DFT results

the Si adatom on Si/W-terminated C11b WSi2(110), ideal cut by PBEsol + transition-state theory with r2SCAN vibrations (remark: the same calculation in r2SCAN missed its lab check on pure metals' adatoms; this ideal face wouldn't be stable in equilibrium) => log10 of the defect diffusion coefficient along [-110] in cm²/s at 300 °C -7.6